Calculated properties

An O atom (bonded to 3 In and 1 Ga; 3.62 Å from the defect) at an O vacancy holding one H (charge +1; as H on metal; the missing O was bonded to 1 In, 1 Ga and 2 Zn; nearest metals Ga at 2.0 Å, Zn at 2.2 Å, Zn at 2.4 Å, In at 3.0 Å and Ga at 3.1 Å) in glassy InGaZnO₄ was studied in LAK on r2SCAN geometries (remark: such values missed their lab check; a learned potential made the glass), where its ¹⁷O QCC (C_Q) equals -2.20 MHz.